Calculated properties

Calculations on F12GaRb4Ta (P-3m1) with PET-MAD-S 1.6 (machine-learned potential) yield a polycrystalline shear modulus in the Voigt-Reuss-Hill approximation of 12.51 GPa, a VRH Young's modulus of 31.23 GPa, a stiffness matrix element C11 of 50.99 GPa, a stiffness matrix element C12 of 18.02 GPa, a stiffness matrix element C13 of 10.62 GPa and a stiffness matrix element C33 of 23.02 GPa. Calculations on CdGeS2 (I4/mcm) with PET-MAD-S 1.6 (machine-learned potential) (remark: doubtful: it relaxed to a cell whose proportions differ from the given one's by over 8%) yield a formation enthalpy of -0.16 eV atom⁻¹.